First-principles data

LDA gives TaWSe3Te (Pm) an average DOS within approximately ±0.4 eV of the Fermi level of 0.471 states/eV per atom.